Simulation summary

rutile-type TiO$_2$–SnO$_2$ superlattice with (101) interfaces, 2 and 1 cation planes in turn, stress-free | LDA (remark: not checked against measurements; the rutile cell can't hold a distortion that may lower it) | energy above the phase-separated mixture of 0.667 rutile TiO$_2$ and 0.333 rutile SnO$_2$: 79.8 meV per formula unit